Calculated properties

With r²SCAN+rVV10, we obtain for orthorhombic Cs3MoS4 (space group Pnma) a cesium 5p occupation number per atom of 6.0, a band center ε_5p − E_VBM of occupied Cs states of -9.30 eV, a molybdenum 4d occupation number per atom of 4.9, a sulfur 3p occupation number per atom of 4.8 and a band center ε_3p − E_VBM of occupied S states of -3.27 eV.

Calculations on cubic Au2TiGa (space group Fm-3m) with r2SCAN yield a ΔE_f of -0.32 eV atom⁻¹.

With r2SCAN, we obtain for tetragonal Ir2FeGa (space group P4/mmm) a d_NN(Ir–Fe) of 2.61 Å and a d_NN(Ir–Ga) of 2.61 Å.

Calculations on monoclinic Ba2HgO2Br2 (space group C2/m) with r²SCAN+rVV10 yield a ΔE_f of -2.22 eV atom⁻¹.

With r2SCAN, we obtain for tetragonal CaLaRu2Si2 (space group P4mm) a real part of the dielectric function at 633 nm of 7.8 and an absorptive part ε_2 of the complex permittivity for 633 nm light of 22.

Calculations on monoclinic Sc5HfP6 (space group C2/m) with r2SCAN yield a ΔE_f of -1.68 eV atom⁻¹.

With r2SCAN, we obtain for tetragonal Cu6FeTiSe8 (space group P-42m) a magnetic moment of 0.14 μB per atom.

Calculations on monoclinic Nb2Se2S (space group P2_1/m) with r2SCAN yield an elastic tensor component C11 of 126 GPa, an elastic tensor component C12 of 37.3 GPa, an elastic tensor component C13 of 54.3 GPa, an elastic tensor component C22 of 170 GPa, an elastic tensor component C23 of 48.6 GPa and an elastic tensor component C33 of 147 GPa.